FeTaTeSe2 in Pm / MS-B86bl (remark: not the ground state; doubtful: it includes the strain energy of another functional's geometry) / ΔH_mix relative to FeTaTe3 (P21/m) and FeTaSe3 (P21/m) 7.012 meV atom⁻¹